Calculated properties

| Formula | Symmetry | System | Theory | Result |
|---|---|---|---|---|
| ordered Ga0.25In0.75N | R-3m, No. 166 | - | r²SCAN | cell volume per atom 12 A^3/atom |
| CaLaPdZn2 | Imm2 | +2.4% biaxial strain in the (100) plane, other dimensions held | AM05 | average DOS within approximately ±0.2 eV of the Fermi level 0.724 states/eV per atom |